Simulation summary

crystal & system & functional & remark & result \\
\hline
S segregant at the Σ11 (113)[1$\bar{1}$0] STGB in fcc Cu & 0.85 nm² per solute atom & DFT (r2SCAN) & not checked against measurements & solute energy at the most stable free-surface site on either side of the fracture, relative to substitutional solution in bulk Cu (negative = segregates) -2.60 eV \\
magnesium at the coincidence-lattice interface of copper (111) with the (0001) face of β-phase Si$_3$N$_4$ & one solute per 0.50 nm² of interface, lattice-matched at 9:1 surface cells with a 0° twist, mismatch strain of -0.3% and -0.3% taken up by Si$_3$N$_4$ & DFT (r2SCAN) & not checked against measurements; an idealized interface, with no sites tried inside the Si3N4; the conductor would break within itself first; the fracture surfaces are metastable & fracture-surface segregation energy of a solute in Cu, from a bulk substitutional site to the Cu fracture surface, negative if bound -0.84 eV \\
Ru at the coincidence interface of Cu(111) with Ta-terminated WC-type TaN(0001) & one solute atom per 0.66 nm², matched at 4:3 surface cells, rotated by 30°, TaN strained by -0.6% and -0.6% & DFT (r2SCAN) & not checked against measurements; an idealized interface, with no sites tried inside the TaN; the host has moments that may be an artifact; the conductor would break within itself first & surface segregation energy E$_{seg}$^surf relative to substitution in bulk Cu, solute on the TaN fracture surface (negative if bound) -1.44 eV \\
Bi at the coincidence interface of Cu(111) with two sheets of graphene & one solute atom per 0.66 nm², matched at 12:13 surface cells, rotated by 16.1°, graphene strained by -1.5% and -1.5% & r2SCAN+rVV10 & not checked against measurements; an idealized interface, with no sites tried inside the graphene & free-surface segregation energy from a substitutional site in bulk Cu (negative if bound) (solute on the graphene fracture surface) 0.50 eV \\